Computed values

compound, theory, remark, result
GeSe(001)/Y2MoO6(100) junction, r2SCAN+rVV10, -, ideal work of separation 0.50 J/m²; d_min (film–substrate) 1.95 Å; interfacial dipole energy 0.55 eV
TiSi2(001) (C54 type)–W(110) interface, r2SCAN+rVV10, this method failed its lab check, ideal work of separation 4.90 J/m²; work of adhesion (limited to the metal's work of cohesion) 4.90 J/m²; wetting angle 75 °
Co(0001) on Ta3N5(110) (pseudobrookite structure), r2SCAN+rVV10, this method failed its lab check, ideal work of separation 2.10 J/m²; work of adhesion (limited to the metal's work of cohesion) 2.10 J/m²; wetting angle 100 °
trigonal La2O3(0001)/BaB2Se6(001) junction, r2SCAN+rVV10, -, ideal work of separation 0.43 J/m²; d_min (film–substrate) 2.65 Å; interfacial dipole energy -0.73 eV